| crystal | symmetry | case | theory | result |
|---|---|---|---|---|
| CoF8Sn | P-1 | element: Li | r2SCAN+U | V_avg for Li intercalation 6.95 V; Li insertion capacity 80 mAh/g |
| Al3N5O3Si3 | P-6 | - | DFT-r2SCAN | mean atomic volume 11.0 Å3/atom |
| AuInTe2 | I-42m | - | r2SCAN+rVV10 | mass per unit volume 7.06 g/cm3; cohesion energy 3.14 eV atom⁻¹ |
| BaIn2Sn4 | Cc | - | DFT-PBE | mean atomic volume 36.3 Å3/atom |